First-principles data

formula	symmetry	functional	result
Y9CN5F6	Cm	r²SCAN	mean atomic volume 14.3 Å3/atom
Fe2Pd5	C2/c	r²SCAN	shear modulus μ 50 GPa; modulus of elasticity in tension 138 GPa